Computed values

Task: estimate the r²SCAN+U result for Al1 Cu1 Fe1 O4 (space group P2<sub>1</sub>) (at 600 K).
Answer: cubic anharmonic force as a percentage of the harmonic force at classical thermal displacements 22, four-phonon percentage of the total scattering rate of heat-carrying phonons 16 and percentage contribution of tunneling to thermal conductivity 26

Task: estimate the r²SCAN+U+rVV10 result for Ca1 Cl6 Mn1 Pb1 (space group P-31c).
Answer: rms atomic displacement of calcium per Cartesian direction at 298 K 0.139 Å, rms atomic displacement of lead per Cartesian direction at 298 K 0.131 Å, rms atomic displacement of manganese per Cartesian direction at 298 K 0.137 Å and rms atomic displacement of chlorine per Cartesian direction at 298 K 0.167 Å